Compound	Space group	Case	Functional	Remark	Result
BaSr2Co3O6	C2, No. 5	-	LDA	doubtful	density of states within about 0.4 eV of the Fermi level 0.665 states/eV per atom; spin polarisation near the Fermi level -58.66 %
copper germanium selenide (Cu2GeSe3)	Cm, No. 8	-	PBE	-	density of states within about 0.4 eV of the Fermi level 0.227 states/eV per atom
Hf2SSeTe2	P3m1, No. 156	N_S, on 1 of 4 sublattice sites	optB88-vdW	-	density of states within about 0.4 eV of the Fermi level 0.202 states/eV per atom
ZrSe3	P21/m	neutral Zr vacancy, 32-atom cell	LDA	-	density of states within about 0.4 eV of the Fermi level 0.326 states/eV per atom
ruthenium dioxide (RuO2)	P42/mnm, No. 136	neutral O_i, 24 atoms per supercell	PBE	-	density of states within about 0.4 eV of the Fermi level 0.624 states/eV per atom
ordered HfSe0.5Te1.5	P3m1, No. 156	Sb_Te (site 3 of 3), on 1 of 12 sublattice sites	rVV10	-	density of states within about 0.4 eV of the Fermi level 0.412 states/eV per atom
cubic dititanium carbide	-	neutral Va_C, 24 atoms per supercell	PBEsol	-	density of states within about 0.4 eV of the Fermi level 0.726 states/eV per atom
HfPtSi2	Pmc21	-	SCAN	-	density of states within about 0.4 eV of the Fermi level 0.442 states/eV per atom